Crystal, Space group, Case, Theory, Remark, Result
Pd₂NiFe₂Mn₂, I4mm, -, r²SCAN, -, calculated bandgap 0.00 eV
PtTiZr₄, Amm2, -, MS-B86bl, -, DOS near EF (about ±0.4 eV) 1.163 states/eV per atom
ordered HfTa₁.₅Nb₁.₅C₄, C2/m, "Ti_Hf, 1 of 4 replaced", r2SCAN+rVV10, doubtful: it includes the strain energy of another functional's geometry, substitution energy E_sub 0.11 eV
Zn₂Cu₂Ca, I4/mmm, "v_Cu⁰ (6-fold site), pure-element reservoirs, 30-atom supercell", PET-MAD-S 1.6 (machine-learned potential), -, formation energy 0.50 eV